We ran DFT-r2SCAN on IrNi3Hf2Si4 (space group P-4m2, tetragonal) and found that its resistivity times mean free path along worst axis is 23.0 ×10⁻¹⁶ Ω m². When Sn2GaMnS5 (space group Cmc2_1, orthorhombic) is calculated with r2SCAN+rVV10, the nearest neighbours (Ga–S) is 2.26 Å, the nearest neighbours (Mn–S) is 2.41 Å and the nearest neighbours (Sn–S) is 2.60 Å. When Al2AuLa (space group Cmcm, orthorhombic) is calculated with DFT-r2SCAN, the quadrupole coupling size (Al) is 3.44 MHz and the highest NQR line (Al) is 0.935 MHz. When Ni2PbTl3F9 (space group P-3m1, trigonal) is calculated with DFT-HSE06, the sizes of the largest moments within atomic spheres (Ni) is 1.75 μB. We ran DFT-r2SCAN on Ga2Rh2MgSc (space group P-3m1, trigonal) and found that its quadrupole coupling size (Ga) is 31.4 MHz and its highest NQR line (Ga) is 15.7 MHz. We ran DFT-r2SCAN on GaNi2La (space group R-3m, rhombohedral) and found that its permittivity at 633 nm (ε1) is -4.4 and its permittivity at 633 nm (ε2) is 17. We ran DFT-r2SCAN on Ag2LaSi2 (space group I4/mmm, tetragonal) and found that its reflectance (450 nm) is 48 %, its reflectance (550 nm) is 46 %, its reflectance (633 nm) is 43 % and its reflectance (650 nm) is 42 %. We ran r2SCAN+U on RuNiLaBaO6 (space group I-4, tetragonal) and found that its net magnetic moment is 0.00 μB per atom. When C3H11Br3InNSi (space group P2_1/c, monoclinic) is calculated with r2SCAN+rVV10, the electrons per atom (filled shells, In 5p) is 0.9, the band centre from the valence band top (filled shells, In 5p) is -1.93 eV, the electrons per atom (filled shells, Si 3p) is 1.7, the band centre from the valence band top (filled shells, Si 3p) is -3.89 eV, the electrons per atom (filled shells, C 2p) is 3.7 and the band centre from the valence band top (filled shells, C 2p) is -2.85 eV. When CoLiK2H6 (space group P-3m1, trigonal) is calculated with r2SCAN shifted to the HSE06 gap, the refractive index at 589 nm (across c) is 1.68 and the refractive index at 589 nm (along c) is 1.73. When MgCr2Ge4O12 (space group C2) is calculated with r2SCAN+U, the shear modulus is 53.1 GPa, the Young's modulus is 139 GPa, the Poisson ratio is 0.31, the density is 4.53 g/cm³, the hydrostatic bulk modulus is 116 GPa and the universal anisotropy index is 2.2. When NaK2OI (space group P4/mmm, tetragonal) is calculated with r2SCAN+rVV10, the hole mass (in the ab plane) is 1.6 m_e. When γ-AlLiSiO4 is calculated with DFT-HSE06, the calculated least direct gap is 7.10 eV and the calculated band gap with spin-orbit coupling is 7.04 eV. When GaMg2As (space group R-3m, rhombohedral) is calculated with DFT-r2SCAN, the width of hyperbolic range is 0.37 eV and the mean interband ε2 from 800 to 2500 nm is 4.8. When LaMg3Co (space group P21/m) is calculated with DFT-r2SCAN, the states at the Fermi level per eV per atom of its element (La 5d) is 0.61, the states at the Fermi level per eV per atom of its element (La 4f) is 0.077 and the states at the Fermi level per eV per atom of its element (Co 3d) is 0.64. When Ag12InAl3 (space group P4/mmm) is calculated with DFT-r2SCAN, the interband ε2 (0.5 eV) is 29, the interband ε2 (0.75 eV) is 28, the interband ε2 (1 eV) is 8.5, the interband ε2 (1.25 eV) is 6.2, the interband ε2 (1.5 eV) is 9.1 and the interband ε2 (2 eV) is 10. We ran DFT-r2SCAN on NbMoB3 (space group Cmcm) and found that its quadrupole coupling size (Mo) is 2.21 MHz and its highest NQR line (Mo) is 0.612 MHz. When MgCa2Ge2 (space group P4/mbm, tetragonal) is calculated with DFT-r2SCAN, the plasma frequency is 2.88 eV, the rms Fermi velocity is 4.29 ×10⁵ m/s, the resistivity times mean free path is 28.6 ×10⁻¹⁶ Ω m², the lowest plasma frequency is 2.77 eV, the highest plasma frequency is 3.10 eV and the resistivity times mean free path along best axis is 19.2 ×10⁻¹⁶ Ω m². When TaRb3F7 (space group Cm, monoclinic) is calculated with DFT-r2SCAN, the site moments (Ta) is 0.41 μB. We ran DFT-r2SCAN on Mo8W2Ta (space group C2/m, monoclinic) and found that its mean Bader basin volume (Ta) is 14.7 Å³, its mean Bader basin volume (W) is 16.9 Å³ and its mean Bader basin volume (Mo) is 15.7 Å³. When Sc3SeI4Br3 (space group P3m1) is calculated with r2SCAN+rVV10, the band centre from the valence band top (filled shells, Br 4p) is -2.54 eV. We ran DFT-r2SCAN on VCu2 (space group P6/mmm) and found that its unscreened plasma energy of free electrons is 2.37 eV, its least unscreened plasma energy over polarisations is 1.77 eV, its lowest plasmon is 13.61 eV, its sunlight absorbed by an opaque piece is 37 %, its daylight through a 10 nm film is 13 % and its width of hyperbolic range is 0.00 eV. We ran DFT-r2SCAN on Mg14YSi (space group Amm2, orthorhombic) and found that its states at the Fermi level per eV per atom of its element (Y 4d) is 0.98 and its states at the Fermi level per eV per atom of its element (Si 3p) is 0.37. We ran DFT-r2SCAN on InZnCo (space group Pmmm, orthorhombic) and found that its mean Bader charge (Co) is -0.31 e, its mean Bader charge (Zn) is 0.07 e and its mean Bader charge (In) is 0.25 e.